First-principles data

DFT (r2SCAN) run on B5SbAs4 in R3m, (11-20) surface, 6.9 Å film finished: surface energy γ = 1.37 J/m^2
HISS run on Rb3As2 (110) in C2/c, 12.6 Å film (remark: doubtful: it includes the strain energy of another functional's geometry) finished: surface energy γ = 0.16 J/m^2
DFT (r2SCAN) run on ScAuZnAl (110) in F-43m, 4.5 Å film finished: surface energy γ = 1.21 J/m^2
MACE-MPA-0 (machine-learned potential) run on VFe2Pd6 (010) in Fmmm, 11.2 Å film finished: surface energy γ = 1.28 J/m^2
DFT-PBEsol run on MgPb4S2Se3 (11-20) in R3m, 4.2 Å film (remark: doubtful: the cells may differ in a second way, such as a distortion that only some of them made, so their differences needn't come from the stated change) finished: surface energy γ = 0.25 J/m^2
DFT (r2SCAN) run on W2Pt3Pd (110) in Pmm2, 6.8 Å film finished: surface energy γ = 2.19 J/m^2
optB88-vdW run on Sc3NiZn2 (010) in Cmmm, 6.9 Å film finished: surface energy γ = 1.71 J/m^2
DFT (r2SCAN) run on RbSrCl2Br (101) in P4/mbm, 7.0 Å film (remark: doubtful: the cells may differ in a second way, such as a distortion that only some of them made, so their differences needn't come from the stated change) finished: surface energy γ = 0.22 J/m^2
PET-OMAD-S (machine-learned potential) run on YScIrZn (110) in F-43m, 9.5 Å film finished: surface energy γ = 1.12 J/m^2
r²SCAN+rVV10 run on HfSnGe2O8 (010) in Cmmm, 9.9 Å film finished: surface energy γ = 1.66 J/m^2
hybrid DFT (HSE06) run on Ta2IrAl3 (10-10) in P63/mmc, 4.4 Å film (remark: doubtful: it includes the strain energy of another functional's geometry) finished: surface energy γ = 2.22 J/m^2
DFT (r2SCAN) run on Ga5PAs2Sb2 in Cm, (010) surface, 6.1 Å film finished: surface energy γ = 0.68 J/m^2
hybrid DFT (HSE06) run on AgAsO3 (110) in C2/m, 8.2 Å film (remark: doubtful: it includes the strain energy of another functional's geometry) finished: surface energy γ = 0.43 J/m^2
WC run on SrCuRhSb2 in P4/nmm, (100) surface, 6.8 Å film finished: surface energy γ = 0.94 J/m^2
DFT (LDA) run on CdHg3Te4 in R3m, (11-20) surface, 6.9 Å film (remark: doubtful: it includes the strain energy of another functional's geometry) finished: surface energy γ = 0.38 J/m^2
DFT-PBEsol run on Cu4Al3 (11-20) in R3m, 5.4 Å film finished: surface energy γ = 1.38 J/m^2
DFT (r2SCAN) run on La3N2S in P-3m1, (11-20) surface, 7.6 Å film finished: surface energy γ = 1.06 J/m^2
hybrid DFT (HSE06) run on Pb4SnSeTe4 (110) in I4mm, 6.4 Å film finished: surface energy γ = 0.08 J/m^2
HISS run on BaPtSi3 (100) in I4mm, 11.0 Å film (remark: doubtful: it includes the strain energy of another functional's geometry) finished: surface energy γ = 0.90 J/m^2
PET-MAD-S 1.6 (machine-learned potential) run on Au3CuIn2Sn6 in P-3m1, (10-10) surface, 3.8 Å film finished: surface energy γ = 0.49 J/m^2
BLYP run on Mg4ZnSe5 in I-4m2, (100) surface, 6.2 Å film (remark: doubtful: it includes the strain energy of another functional's geometry) finished: surface energy γ = 0.41 J/m^2
hybrid DFT (HSE06) run on Fe3Ga2 (11-20) in R-3m, 4.0 Å film (remark: doubtful: it includes the strain energy of another functional's geometry) finished: surface energy γ = 1.23 J/m^2
DFT-PBEsol run on ordered Cd0.2Zn0.8S0.6Te0.4 (010) in Imm2, 8.1 Å film finished: surface energy γ = 0.35 J/m^2
DFT (LDA) run on HfZr2Ag (110) in P4/mmm, 8.9 Å film (remark: doubtful: it includes the strain energy of another functional's geometry) finished: surface energy γ = 2.05 J/m^2